First-principles data

r2SCAN+rVV10 run on surface-hydroxylated α-Al2O3(0001) with bridge-bonded OH at an areal density of 15.3 nm⁻², band of the Mo-F stretch of F bonded to Mo (the higher in wavenumber of 2 such; one mode per cell) at the reacting site before the step O-H* + O-MoF5* → (O)2MoF4* + HF (earlier: MoF6 binds at O-H and loses F as HF), in-plane cell area of 1.4 nm² finished: ⟨d⟩ of the stretching bonds = 1.870 angstrom, Cartesian spring constant between the bonded atoms along the internuclear axis = 20.5 eV/Å², relative contribution of the named vibration to the band = 76 %
GGA-PBEsol run on Ru(0001) surface with a (2×2) overlayer of O in hcp hollows at 0.25 ML coverage, band of the Ru-O stretch of O bonded to three Ru and Si (one mode per cell) at the reacting site after the step SiMe3(NMe2) → SiMe3* + NMe2*, in-plane cell area of 1.0 nm² (remark: the product may have lower forms) finished: ⟨d⟩ of the stretching bonds = 2.156 angstrom
GGA-PBEsol run on bare GaAs(110), band of the Ga-N stretch of N bonded to two C and Ga (mixed with the motion of the slab's own bonds; skeletal bend at N bonded to two C and Ga; the lower in wavenumber of 2 such; one mode per cell) at the reacting site after the step SiMe3(NMe2) → SiMe3* + NMe2*, 1.4 nm² cell (remark: the product may have lower forms) finished: ⟨d⟩ of the stretching bonds = 1.869 angstrom
GGA-PBEsol run on (101) surface of α-cristobalite SiO2 with 4.9 Q³ silanols/nm², band of the Hf-Cl stretch of Cl bonded to Hf (the higher in wavenumber of 2 such; one mode per cell) at the reacting site after the step Ta-O-H* + HfCl4 → Ta-O-HfCl3* + HCl (earlier: TaCl5 binds at O-H and loses Cl as HCl, then H2O replaces the grafted group's Cl with OH, releasing HCl (four times)), in-plane cell area of 1.6 nm² (remark: the product may have lower forms) finished: ⟨d⟩ of the stretching bonds = 2.310 angstrom
rev-vdW-DF2 run on amorphous InGaZnO4 surface with 6.9 OH groups per nm², band of the Si-O stretch of OH bonded to Si (mixed with the Si-O stretch of O bonded to Ga and Si; one mode per cell) at the reacting site after the step O-Si(SiCl3)Cl2* + H2O → O-Si(SiCl3)Cl(OH)* + HCl (earlier: Si2Cl6 binds at O-H and loses Cl as HCl; SiCl3 = trichlorosilyl), in-plane cell area of 1.2 nm² (remark: one small patch, and a learned potential made the glass; the product may have lower forms) finished: ⟨d⟩ of the stretching bonds = 1.619 angstrom
GGA-PBEsol run on Si(110) slab with H atoms on the remaining surface sites, band of the Si-H stretch of SiH bonded to three Si (2 modes per cell) at the reacting site after the step SnH4(g) → SnH3* + H* (at two bonded surface atoms (bare Si and bare Si)), in-plane cell area of 1.3 nm² (remark: the product may have lower forms) finished: ⟨d⟩ of the stretching bonds = 1.508 angstrom
GGA-PBEsol run on β-Si3N4(0001) with 6.0 NH2 and 6.0 NH per nm², band of the Hf-N stretch of NH2 bonded to Hf (mixed with the motion of the slab's own bonds; one mode per cell) at the reacting site after the step N-H* + N-Hf(NH2)3* → (N)2Hf(NH2)2* + NH3 (earlier: HfCl4 binds at N-H and loses Cl as HCl, then NH3 replaces the grafted group's Cl with NH2, releasing HCl (three times)), 1.5 nm² cell (remark: the product may have lower forms) finished: ⟨d⟩ of the stretching bonds = 2.065 angstrom
GGA-PBEsol run on Ir(111), with a quarter layer of O in fcc hollows (2×2), band of the symmetric C-H stretch of CH3 bonded to Pt (3 modes per cell) at the reacting site after the step Pt(MeCp)Me3 → C9H15Pt* + H* (Pt(MeCp)Me3 dissociates at a C-H bond of the ring's methyl), in-plane cell area of 1.0 nm² (remark: the product may have lower forms) finished: ⟨d⟩ of the stretching bonds = 1.102 angstrom
GGA-PBEsol run on clean Rh(111), band of the antisymmetric C-H stretch of CH2 bonded to C and Zn (mixed with the antisymmetric C-H stretch of CH3 bonded to C; one mode per cell) at the reacting site after the step ZnEt2 → ZnEt* + Et*, in-plane cell area of 1.0 nm² (remark: the product may have lower forms) finished: ⟨d⟩ of the stretching bonds = 1.105 angstrom
GGA-PBEsol run on bare Pt(111), band of the symmetric Mo-Cl stretch of Cl bonded to Mo (one mode per cell) at the reacting site after the step MoO2Cl2 → MoOCl2* + O*, 1.1 nm² cell (remark: the product may have lower forms) finished: ⟨d⟩ of the stretching bonds = 2.265 angstrom
rev-vdW-DF2 run on bare Co(0001), band of the antisymmetric Mo-Cl stretch of Cl bonded to Co and Mo (one mode per cell) at the reacting site after the step MoCl5 → MoCl4* + Cl*, 0.8 nm² cell (remark: the product may have lower forms) finished: ⟨d⟩ of the stretching bonds = 2.402 angstrom
r2SCAN+rVV10 run on hydroxylated (-111) surface of monoclinic HfO2 with 2.3 terminal OH/nm² and 2.3 bridging OH/nm², band of the O-H stretch of OH bonded to Hf (one mode per cell) at the reacting site before the step O-H* + RuCp2 → O-Ru(C5H5)* + CpH, in-plane cell area of 1.3 nm² finished: ⟨d⟩ of the stretching bonds = 0.961 angstrom, Cartesian spring constant between the bonded atoms along the internuclear axis = 49.8 eV/Å²
r2SCAN+rVV10 run on bare InP(110) surface with no adsorbates, band of the Hf-P stretch of P bonded to Hf and three In (mixed with the symmetric Hf-Cl stretch of Cl bonded to Hf and In; motion of the slab's own bonds; one mode per cell) at the reacting site after the step HfCl4 → HfCl3* + Cl*, in-plane cell area of 1.5 nm² (remark: the product may have lower forms) finished: ⟨d⟩ of the stretching bonds = 2.480 angstrom
r2SCAN+rVV10 run on hydroxylated hexagonal La2O3(0001) surface with 10.0 OH/nm², band of the O-H stretch of hydrogen-bonded OH bonded to two La (one mode per cell) at the reacting site before the step O-H* + HfCl4 → O-HfCl3* + HCl, in-plane cell area of 1.2 nm² (remark: one of several forms of this termination) finished: ⟨d⟩ of the stretching bonds = 0.969 angstrom, Cartesian spring constant between the bonded atoms along the internuclear axis = 46.5 eV/Å², H···O hydrogen-bond length = 2.12 angstrom
r2SCAN+rVV10 run on diamond C(111):H surface (one H per top-layer C), band of the C-H stretch of CH bonded to three C (5 modes per cell) at the reacting site before the step C-H* + Hf(NMe2)4 → C-Hf(NMe2)3* + HNMe2, in-plane cell area of 0.9 nm² finished: ⟨d⟩ of the stretching bonds = 1.106 angstrom, Cartesian spring constant between the bonded atoms along the internuclear axis = 26.5 eV/Å²
r2SCAN+rVV10 run on hydroxylated TiO2 (anatase) (001), terminal OH density 4.7/nm², band of the O-H stretch of hydrogen-bonded OH bonded to Ti (the higher in wavenumber of 2 such; one mode per cell), in-plane cell area of 1.3 nm² (remark: the real surface's full reconstruction is left out) finished: ⟨d⟩ of the stretching bonds = 0.997 angstrom, Cartesian spring constant between the bonded atoms along the internuclear axis = 32.8 eV/Å², H···O hydrogen-bond length = 1.60 angstrom